Simulation summary

When FeSbSe [P21/c, No. 14] is calculated with r2SCAN+rVV10, the ΔE_f is -0.2 eV atom⁻¹. When the Ba5Nb2O10 (001) surface [Cmc21, No. 36] is calculated with r2SCAN (remark: may be polar), the surface energy is 1.2 J/m2. When Hf2TiN [P63/mmc, No. 194] is calculated with r2SCAN, the root mean square Fermi velocity is 2.90 10⁵ m/s, the plasma frequency ω_p along a is 3.61 eV, the ω_p,b is 3.61 eV and the c-axis plasma frequency is 2.93 eV. When PrMgPb [I4/mmm] is calculated with r2SCAN (remark: 4f moments left out), the net spin moment is 0.0 Bohr magnetons per atom. When Mo4O4(PO4)5 [Cc, No. 9] is calculated with r2SCAN+rVV10, the volume is 14 Å^3/atom. We ran G0W0 from r2SCAN, before the exciton on CaTi2SnO6 [Amm2, No. 38] and found that its calculated fundamental gap from G0W0 without electron–hole interaction is 3.57 eV. We ran r2SCAN on LiSc2O3 [Immm, No. 71] and found that its modulus of rigidity is 111 GPa and its Young's modulus is 270 GPa. We ran r2SCAN, with independent particles on Nb4W2Mo3 [P-3m1, No. 164] and found that its extinction coefficient κ of the film at a wavelength of 193 nm is 3.18, its Re(ñ) of the film at 193 nm is 1.01 and its layer thickness d (OD = 3, λ = 193 nm) is 34 nm. When PbZrO4 [P21212, No. 18] (nonmagnetic calculation) is calculated with r2SCAN, the ΔE_f is -2.3 eV atom⁻¹. We ran r2SCAN+rVV10, from the optical spectrum on Pm4HgS2 [Cmcm, No. 63] and found that its Drude plasma frequency is 2.68 eV. We ran r2SCAN on Sm8Sb3O8 [C2/m, No. 12] (remark: 4f moments left out) and found that its net spin moment is 0.0 Bohr magnetons per atom. We ran r2SCAN on Cu5GaP [P4/mmm] and found that its bulk modulus is 138 GPa.